## non-crystalline Hf0.77La0.18Ba0.05O1.86
DFT-r2SCAN results
remark: a learned potential made the glass
static dielectric constant: 19.3

## non-crystalline Se0.64Ge0.36
DFT-r2SCAN results
remark: a learned potential made the glass
static dielectric constant: 9.20

## amorphous Ti68Nb32 oxide
DFT-r2SCAN results
remark: a learned potential made the glass
static dielectric constant: 28.3

## non-crystalline Hf0.9Al0.05La0.05O1.95
DFT-r2SCAN results
remark: a learned potential made the glass
static dielectric constant: 17.9

## non-crystalline S0.72P0.15Se0.13
DFT-r2SCAN results
remark: a learned potential made the glass
static dielectric constant: 6.33

## amorphous Si93B7 oxide
DFT-r2SCAN results
remark: a learned potential made the glass
static dielectric constant: 3.69

## amorphous B65Ba27Al8 oxide
DFT-r2SCAN results
remark: a learned potential made the glass
static dielectric constant: 7.98

## non-crystalline silicon boron oxynitride (Si0.59B0.41O1.638N0.105)
DFT-r2SCAN results
remark: a learned potential made the glass
static dielectric constant: 3.80

## non-crystalline Zn0.8Ga0.2O1.1
DFT-r2SCAN results
remark: a learned potential made the glass
static dielectric constant: 11.8

## non-crystalline Ta0.5Ti0.42Zr0.08O2.25
DFT-r2SCAN results
remark: a learned potential made the glass
static dielectric constant: 22.4

## non-crystalline Pb0.1Te0.9O1.9
DFT-r2SCAN results
remark: a learned potential made the glass
static dielectric constant: 25.1

## non-crystalline Hf0.5Ta0.26Nb0.24O2.25
DFT-r2SCAN results
remark: a learned potential made the glass
static dielectric constant: 19.1

## non-crystalline Si0.41B0.34Ca0.25O1.58
DFT-r2SCAN results
remark: a learned potential made the glass
static dielectric constant: 6.23

## non-crystalline Si0.9Ba0.05Zr0.05O1.95
DFT-r2SCAN results
remark: a learned potential made the glass
static dielectric constant: 4.71

## amorphous B39Mg30Si26P5 oxide
DFT-r2SCAN results
remark: a learned potential made the glass
static dielectric constant: 5.51

## non-crystalline silicon boron oxynitride (Si0.9B0.1O1.418N0.355)
DFT-r2SCAN results
remark: a learned potential made the glass
static dielectric constant: 4.20

## non-crystalline Si0.5K0.26Na0.18Mg0.06O1.28
DFT-r2SCAN results
remark: a learned potential made the glass
static dielectric constant: 6.53

## amorphous Si88B12 oxynitride with 25% N
DFT-r2SCAN results
remark: a learned potential made the glass
static dielectric constant: 4.70

## non-crystalline aluminum boron oxynitride (Al0.76B0.24O1.018N0.321)
DFT-r2SCAN results
remark: a learned potential made the glass
static dielectric constant: 8.37

## non-crystalline BCNH (atomic ratio B:C:N:H = 25:12:21:42, density 1.959 g/cm³)
DFT-r2SCAN results
remark: a learned potential made the glass
static dielectric constant: 5.41

## non-crystalline silicon yttrium aluminum oxynitride (Si0.59Y0.3Al0.11O1.013N0.522)
DFT-r2SCAN results
remark: a learned potential made the glass
static dielectric constant: 10.7

## amorphous Si50K29B21 oxide
DFT-r2SCAN results
remark: a learned potential made the glass
static dielectric constant: 5.53

## non-crystalline Si0.55La0.25Ti0.2O1.88
DFT-r2SCAN results
remark: a learned potential made the glass
static dielectric constant: 10.6

## amorphous H41B30C15N14 at 1.856 g/cm³
DFT-r2SCAN results
remark: a learned potential made the glass
static dielectric constant: 5.86